Calculated properties

Calculations on an O atom (bonded to 1 In, 1 Ga and 1 Zn; 3.65 Å from the defect) at interstitial H (charge -1; as a hydroxyl; nearest metals Zn at 2.5 Å, Zn at 2.5 Å, Zn at 3.2 Å, Ga at 3.6 Å and In at 3.6 Å) in low-density amorphous InGaZnO4 (4.75 g/cm³) with LAK on r²SCAN geometries (remark: such values missed their lab check; a learned potential made the glass; metals trap two of the electrons, and in HSE06 such forms are almost never as stable as charge +1) yield a ¹⁷O QCC (C_Q) of 3.80 MHz.